DFT results

formula & symmetry & case & theory & remark & Fermi contact hyperfine coupling a$_{iso}$ of ¹⁷O [MHz] & ¹⁷O dipolar hyperfine coupling T (A∥ = a$_{iso}$ + 2T) [MHz] \\
\hline
monoclinic hafnia & #14 & Si–W defect pair ($\mathrm{Si_{Hf}}$–$\mathrm{W_{Hf}}$), charge 0, spin 1, about C1 symmetry, nucleus: O with 1 W at 2.03 Å and 2 Hf at 2.05 to 2.14 Å, 2.03 Å from the atom with the most spin & r2SCAN on HSE06 geometries & in a test radical the isotropic part was over 25% off the all-electron value & -4.84 & -2.42 \\